Computed values

formula  system  method  remark  result
splitting of RuH2(PF3)4* into RuH2(PF3)3* and PF3* on the aluminum-terminated (100) face of RuAl already carrying 13.6 adsorbed hydrogen atoms per square nanometer  supercell area of 1.61 nm²  harmonic transition-state theory on RPBE//rev-vdW-DF2  any barrier to entering the layer is left out; only an estimate, as no saddle converged; may be too fast, as any rise to the separated fragments isn't counted  log10 of the reaction probability per collision from the gas (300 °C, if the layer doesn't block it) -13.2
dissociation of adsorbed CH3CH2I into adsorbed CH2CH2I and H on Br-precovered Mo(110) (5.3 Br atoms per nm²)  supercell area of 1.12 nm²  harmonic transition-state theory on r²SCAN+rVV10//rev-vdW-DF2  the same calculation in rev-vdW-DF2 missed its lab check on clean surfaces' barriers; the layer rearranges into a higher form than its reference, and a lower one may exist; any barrier to entering the layer is left out; the saddle is mainly another motion than the bond's breaking; further bonds break past the saddle  log10 of the reaction probability per collision from the gas (300 °C, if the layer doesn't block it) 0.0
reaction SiHCl3* → SiHCl2* + Cl* on Si-terminated tetragonal WSi2(112) precovered with 9.6 CO per nm²  supercell area of 1.24 nm²  harmonic transition-state theory on r²SCAN+rVV10//rev-vdW-DF2  the same calculation in rev-vdW-DF2 missed its lab check on clean surfaces' barriers; the layer has a lower arrangement that the search missed; the surface itself rearranges; counts from the reactant's rearranged layer; the top may be too high, as its layer is in a higher form than the reactant's; the search may have missed a lower arrangement of the layer; may include a further rebuilding of the surface; the layer is metastable  log10 of the reaction probability per collision from the gas (300 °C, if the layer doesn't block it) -11.4
(CH3)2NNH2* dissociation to CH3N(CH2)NH2* and H* on the Ir(111) surface at a Cp precoverage of 1.9 nm⁻²  supercell area of 1.61 nm²  harmonic transition-state theory on RPBE//rev-vdW-DF2  the layer has a lower arrangement that the search missed; any barrier to entering the layer is left out; may be too fast, as any rise to the separated fragments isn't counted  log10 of the reaction probability per collision from the gas (300 °C, if the layer doesn't block it) -12.6
reaction Co(tmeda)Cl2* → Co(tmeda)Cl* + Cl* on Si-terminated CoSi2(111) precovered with 8.1 H per nm²  1.49 nm² cell, tmeda: tetramethylethylenediamine  harmonic transition-state theory on r²SCAN+rVV10//rev-vdW-DF2  the same calculation in rev-vdW-DF2 missed its lab check on clean surfaces' barriers; the layer has a lower arrangement that the search missed; the barrier may be far too high, as the path may not begin at the reactant's lowest pose; the barrier may be far too high, as the top wasn't joined to the reactant; no saddle, as the path falls straight to the products; may be too fast, as any rise to the separated fragments isn't counted  log10 of the reaction probability per collision from the gas (300 °C, if the layer doesn't block it) 0.0
the reaction Rh(EtCp)(cod)* → Rh(cyclo[CH2CH2CHCHCH2CHCHCH])(EtCp)* + H* on Rh(111) precovered with 5.7 CO per nm²  1.57 nm² cell, cod: 1,5-cyclooctadiene  harmonic transition-state theory on optB88-vdW//rev-vdW-DF2  the same calculation in rev-vdW-DF2 missed its lab check on clean surfaces' barriers; the barrier may be too high, as the path starts above the reactants' lowest state; any barrier to entering the layer is left out; may be too fast, as any rise to the separated fragments isn't counted  log10 of the reaction probability per collision from the gas (300 °C, if the layer doesn't block it) 0.0
CH3OH* dissociation to CH2OH* + H* on CO/Ru(10-15) with 8.9 CO species/nm²  supercell area of 1.35 nm²  harmonic transition-state theory on rev-vdW-DF2  this method missed its lab check on clean surfaces' barriers; the barrier may be too high, as the path starts above the reactants' lowest state; the layer rearranges into a higher form than its reference, and a lower one may exist; the search may have missed a lower arrangement of the layer; any barrier to entering the layer is left out  log10 of the reaction probability per collision from the gas (300 °C, if the layer doesn't block it) -2.5
reaction ScCp2Cl* → ScCpCl* + (Cp)* on Al/Sc-terminated Al3Sc(111) precovered with 10.3 Sc per nm²  supercell area of 2.03 nm²  harmonic transition-state theory on rev-vdW-DF2  this method missed its lab check on clean surfaces' barriers; the program warned about an electronic state; DFT didn't follow the whole path; may be too fast, as any rise to the separated fragments isn't counted  log10 of the reaction probability per collision from the gas (300 °C) 0.0
reaction SiH3CH3* → CH3* + SiH3* on Si-terminated tetragonal MoSi2(112) precovered with 8.1 Cl per nm²  supercell area of 1.24 nm²  harmonic transition-state theory on optB88-vdW//rev-vdW-DF2  the same calculation in rev-vdW-DF2 missed its lab check on clean surfaces' barriers; the layer has a lower arrangement that the search missed; the surface itself rearranges; the layer rearranges into a higher form than its reference, and a lower one may exist; may include a further rebuilding of the surface  log10 of the reaction probability per collision from the gas (300 °C, if the layer doesn't block it) -24.6
splitting of Al(C2H5)3* into Al(C2H5)2* and C2H5* on the aluminum-terminated (110) face of Al3Ti already carrying 10.0 adsorbed chlorine atoms per square nanometer  supercell area of 1.4 nm²  harmonic transition-state theory on RPBE//rev-vdW-DF2  the layer has a lower arrangement that the search missed; the surface itself rearranges; may include a further rebuilding of the surface; no saddle was found on the path; may be too fast, as any rise to the separated fragments isn't counted  log10 of the reaction probability per collision from the gas (300 °C, if the layer doesn't block it) -11.7
the reaction Ni(CO)4* → Ni(CO)3* + CO* on Si-terminated NiSi2(111) precovered with 5.2 CH3 per nm²  1.15 nm² cell  harmonic transition-state theory on rev-vdW-DF2  this method missed its lab check on clean surfaces' barriers; any barrier to entering the layer is left out; may be too fast, as any rise to the separated fragments isn't counted  log10 of the reaction probability per collision from the gas (300 °C, if the layer doesn't block it) -7.0
reaction SiH3N(CH3)2* → SiH2N(CH3)2* + H* on Si-terminated IrSi(011) (axes b < a < c) precovered with 2.5 CH2CHCH2 per nm²  supercell area of 1.57 nm²  harmonic transition-state theory on RPBE//rev-vdW-DF2  the layer rearranges into a higher form than its reference, and a lower one may exist; any barrier to entering the layer is left out; may be too fast, as any rise to the separated fragments isn't counted  log10 of the reaction probability per collision from the gas (300 °C, if the layer doesn't block it) -20.3